Computed values

Calculations on bismuth-I ([1-100], [11-20] shear strain component = +0.75%) with BEEF-vdW yield a total energy per atom referenced to zero strain of 0.099 meV atom⁻¹ and a stress in shear of 0.122 GPa.
With PBEsol+D3(BJ), we obtain for CuAu-ordered Ga2PAs in P-4m2 a volume per atom of 21.2 Å^3/atom.
With SCAN+rVV10, we obtain for VPt3Se6Te2 in P3m1 (under uniaxial strain of -1% in the [11-20] direction) (remark: doubtful: the cells may differ in a second way, such as a distortion that only some of them made, so their differences needn't come from the stated change) a N(E) within ~0.4 eV of EF of 0.289 states/eV per atom.
Calculations on Ge5SSe3Te in I4mm with DFT (r2SCAN) yield a volume per atom of 23.4 Å^3/atom.
Calculations on Sr2Ag2CoO2Se2 in I4/mmm with DFT (r2SCAN) yield a bulk modulus K of 74 GPa.
With EAM (force field), we obtain for TaAg8 in I4/mmm a volume per atom of 17.7 Å^3/atom.
Calculations on Li2Pb2Se3 in C2/m with DFT (PBEsol) yield a transverse sound velocity vt of the polycrystalline aggregate of 1.540 km/s and a Debye temperature derived from elastic moduli of 174.3 K.
With PET-OMat-S (machine-learned potential), we obtain for Zr2CrN in P63/mmc (remark: not the ground state) a volume per atom of 16.2 Å^3/atom.
Calculations on VTa2Si2 in P4/mbm with r2SCAN-L yield a heat of formation of -0.49 eV atom⁻¹.
Calculations on Cr4Zn2CS in P-3m1 with DFT (LDA) (remark: not the ground state) yield a N(E) within ~0.2 eV of EF of 1.024 states/eV per atom, an electron spin polarization in an energy window around EF of 14.23 % and a maximum local spin moment of 0.553 μB.
Calculations on Mn2SnGe in I4mm with r2SCAN-L yield a volume per atom of 15.1 Å^3/atom.
Calculations on La2SiBr2 in R-3m with r2SCAN+rVV10 yield an average electron effective mass of 0.39 m_e.